First-principles data

Compound & Space group & Case & Method & Remark & Result \\
\hline
a-In–Ga–Zn–O with cation ratio In:Ga:Zn = 4:1:1 & - & O atom (bonded to 2 In and 1 Ga; 1.96 Å from the defect) at interstitial H (charge -1; as a hydroxyl; nearest metals Zn at 2.5 Å, In at 2.8 Å, In at 2.8 Å, Ga at 3.0 Å and Ga at 3.1 Å) & HSE06 on r²SCAN geometries & such values missed their lab check; a learned potential made the glass; it may ionize in a larger cell; metals trap two of the electrons, and in HSE06 such forms are almost never as stable as charge +1 & quadrupole coupling C_Q of ¹⁷O 3.20 MHz \\
amorphous InGaZnO4 of low density (5.24 g/cm³) & - & In atom (bonded to 6 O at 2.07 to 2.39 Å), defect-free, quenched sample 6 & HSE06 on r²SCAN geometries & such values missed their lab check, which had only other elements; a learned potential made the glass & quadrupole coupling C_Q of ¹¹⁵In 231 MHz \\
isolated He atom on free-standing pristine single-layer 1H-MoS$_{2}$ & - & - & r²SCAN+rVV10 & r2SCAN+rVV10 missed its lab check on the few such cases measured & energy relative to the free gas (at the transition state for passing through) 5.33 eV; adsorption energy (in its physisorption well, negative if bound) -0.010 eV; barrier to pass through the sheet from its physisorption well 5.35 eV \\
antipolar orthorhombic (Pbca) ZrO2 with Y on 12.5% of the cation sites and Mo on 6.25% of the cation sites & - & stress-free, one quasi-random Zr26Y4Mo2O64 cell & r²SCAN+rVV10 & not checked against measurements & shortest edge of the pseudocubic cell 5.064 Å; middle edge of the pseudocubic cell 5.108 Å; longest edge of the pseudocubic cell 5.280 Å \\
amorphous Si$_{28}$B$_{24}$N$_{54}$C$_{8}$H$_{10}$ cell representing SiBCN with 8 at.% H & - & one CH4 molecule & transition-state theory on r²SCAN+rVV10 & not checked against measurements; the glass is a bond-switching model; for the intact gas, which may also react with the glass; uncertain by an order of magnitude or more; a real film may be far more permeable & log10 of the permeability in mol/(m s Pa) (dilute gas, 200 °C, median over 5 cells) -37.8; log10 of the permeability in mol/(m s Pa) (dilute gas, 400 °C, median over 5 cells) -31.1 \\
Ru (ruthenium) & P6$_{3}$/mmc & non-close-packed step running along [1$\bar{1}$00] on the (0001) surface, unreconstructed monolayer-high steps modeled by a (1 1 $\bar{2}$ 14) vicinal slab with 9.4 Å terraces, mean value for the two steps that alternate, site-averaged over Ru having 10 neighbors within a radius of 3.15 Å & PBEsol & - & outward displacement from the bulk site (normal to the vicinal surface) 0.01 Å; mean change in its bond lengths from the bulk -0.3 %; centre of its occupied d states (relative to the Fermi level) -2.87 eV \\
gaseous Mo(NtBu)2Br2⁻ & - & doublet, anion of: dibromobis(tert-butylimido)molybdenum & ωB97X-D3(BJ) & - & highest Hirshfeld spin population on one tert-butylimido ligand 0.01; Hirshfeld spin population on each Br atom 0.08 \\
amorphous ZrO$_{2}$ sandwiched between TiN(001) electrodes with 5.2 additional O atoms/nm² & - & mean line of the regular N atoms inside the electrode in a stack & r²SCAN ΔSCF & one small model of the interface & core-level N 1s binding energy (from the Fermi level, calibrated to one measured line) 397.28 eV \\
diamond-cubic Ge & Fd-3m & Rh on Ge's site, charge -1, no free-carrier scattering, 1e20 defects/cm³ & r²SCAN + T-matrix and Boltzmann transport & this method missed its lab check on dopants that give free carriers; rough, as its electronic state depends on the k-points & lattice thermal conductivity at 300 K (with only the defect's mass change) 56.8 W/(m K); lattice thermal conductivity at 300 K (with only the defect's force-constant change) 23.7 W/(m K) \\
CoSi (cobalt monosilicide) & P2$_{1}$3 & free-standing (100) slab, 1.1 nm thick,, 20 atomic layers thick, Co/Si termination on both sides, each cut 0.87 Å above the adjacent Co/Si layer, ordered H adsorption on the top side at a coverage of 5.2 atoms/nm² & RPBE on rescaled r²SCAN geometries & this method missed its lab check on elements' work functions & work function (mean of the top and bottom faces) 4.46 eV \\
isolated neutral O–Sr atom pair & - & unrestricted formalism, lowest electronic state obtained & scalar-relativistic r²SCAN & - & net number of unpaired spins (1.6 Å apart) 0.00 \\
MoF$_{6}$ on amorphous SiO$_{2}$ bearing 2.1 nm⁻² –OSi(CH3)3 and 2.1 nm⁻² OH & - & intact molecule, surface coverage 0.69 nm^-2 & r²SCAN+rVV10 & not checked against measurements; distant slab atoms move, so it may depend on the cell's size; one small patch, and a learned potential made the glass; the surface is metastable, as it has a lower form; at best metastable, as a reacted form is lower in r2SCAN+rVV10 & adsorption energy (negative if bound) -0.65 eV \\
a-In–Ga–Zn–O with cation ratio In:Ga:Zn = 3:1:2 & - & O atom (of a hydroxyl; neighbours Zn at 1.94 Å (which has 4 O), In at 2.13 Å (6 O), In at 2.31 Å (5 O); H at 1.046 Å; 1.05 Å from the defect) at interstitial H (charge +1; as a hydroxyl; nearest metals Zn at 2.3 Å, Zn at 2.4 Å, In at 2.6 Å, In at 2.6 Å and In at 2.8 Å), 1 eV broadening, energies calibrated against the measured ZnO peak & r²SCAN with a full core hole & not checked against measurements; a learned potential made the glass & peak cross-section of the O K-edge absorption (1st of 2 peaks) 0.75 Mb; peak cross-section of the O K-edge absorption (2nd of 2 peaks) 1.72 Mb \\
In$_{2}$Pd$_{8}$Se & P4/mmm & geometry optimized at the r²SCAN level & HSE06 & - & mean Fermi velocity 5.92 ×10⁵ m/s \\
RhSi (rhodium silicide) & Pnma & P on the Si site & r²SCAN & - & relaxation volume (192-site supercell) -0.2 Å³; distance from the defect atom to the nearest Rh atom 2.36 Å; Bader charge of the P defect atom -0.12 e \\
O vacancy filled by one H in amorphous In-Ga-Zn oxide, In:Ga:Zn atomic ratio 1:1:4 & - & two H–Zn bonds (1.64 Å, 1.73 Å), first O neighbour of H at 2.80 Å, defect in the +1 charge state & r²SCAN & a learned potential made the glass; this method's wavenumbers just missed their lab check & highest harmonic wavenumber of H 1518 cm-1; Bader charge of H -0.43 e \\
O vacancy with added S near the amorphous HfO$_{2}$/amorphous InGaZn$_{4}$O$_{7}$ interface & - & in the amorphous HfO$_{2}$, 0.2 Å away from interface 1 & HSE06 & one site in one model & net spin moment (charge state +3) 1 μB; length of the S atom's shortest bond, to O (charge state +3) 1.574 Å; intrinsic atomic orbital (IAO) charge of the S atom (charge state +3) 0.40 e; largest Hirshfeld spin of one atom, on S (charge state +3) 0.54 μB \\
adsorbed SiCl layer on the Si-terminated (210) surface of TiSi (lattice constants b < c < a) & - & slab cell with a surface area of 0.97 nm² & rev-vdW-DF2 & at best metastable in rev-vdW-DF2 & work function (11.3 per nm²) 5.43 eV; mean Bader charge per adsorbate (11.3 per nm²) -0.18 e \\
amorphous indium-gallium oxide (3:1 In:Ga) & - & O atom (bonded to 3 In and 1 Ga; 2.72 Å from the defect) at interstitial H (charge -1; as H on metal; nearest metals In at 1.7 Å, Ga at 2.3 Å, In at 3.0 Å, Ga at 3.2 Å and Ga at 3.2 Å) & HSE06 on r²SCAN geometries & such values missed their lab check; a learned potential made the glass; the structure isn't a minimum in HSE06; usually not the lowest form at this charge; includes a lasting rearrangement of the glass & quadrupole coupling C_Q of ¹⁷O -2.37 MHz \\
Ti(N(CH3)2)2Cp adsorbed on Si-terminated C49-TiSi2(021) (axes a < c < b) & - & - & optB88-vdW//rev-vdW-DF2 & the same calculation in rev-vdW-DF2 missed its lab check; some starts fell apart, so it may be short-lived & formation energy (against Ti(s), CH4(g), NH3(g) and H2(g)) 5.72 eV \\
baddeleyite-type hafnium oxide & - & vanadium on the Hf site, overall spin moment 1 μB when the defect charge is +2, 0 μB when it is +1 & HSE06 & the same atoms are lower as another defect; from an extrapolated curve; such values missed their lab check & relaxation energy (charge +2, from the geometry of charge +1) 1.02 eV; Huang Rhys factor (charge +2, from the geometry of charge +1) 30 \\
layered hexagonal phase of ZnO with a magnesium cation fraction of 75%, constrained to stay flat & - & cell and ions relaxed to zero stress, single Mg$_{36}$Zn$_{12}$O$_{48}$ SQS cell & HSE06 on r²SCAN+rVV10 geometries & not checked against measurements & highest filled level relative to the wurtzite phase's (aligned at the anions) 0.57 eV; lowest empty level relative to the wurtzite phase's (aligned at the anions) 0.26 eV \\
transition state for the oxidative addition reaction Rh(CH$_{2}$CHCH$_{2}$)(CO)$_{2}$ + H$_{2}$O → RhH(CH$_{2}$CHCH$_{2}$)(OH)(CO)$_{2}$ in the gas phase & - & on the singlet potential energy surface & ωB97X-D3(BJ) & - & O-H distance (breaking bond) 1.55 Å; O-H Mayer bond order (breaking bond) 0.28; Rh-O distance (forming bond) 2.14 Å; Rh-O Mayer bond order (forming bond) 0.57; Rh-H distance (forming bond) 1.57 Å; Rh-H Mayer bond order (forming bond) 0.65 \\
Mo(CO) on β-Mo$_{2}$N(001) with both Mo and N atoms in the terminating layer & - & - & rev-vdW-DF2 & - & shortest bond from adsorbate Mo to surface N 2.13 Å; shortest bond from adsorbate Mo to surface Mo 2.34 Å; shortest bond from adsorbate C to surface Mo 2.61 Å; shortest bond from adsorbate O to surface Mo 2.19 Å; Mo-C bond length within the adsorbate 1.92 Å; C-O bond length within the adsorbate 1.23 Å \\